{"compound": "Li₃PS₄", "space_group": "I-42m", "method": "r²SCAN", "cell volume per atom [Å3/atom]": 19.4}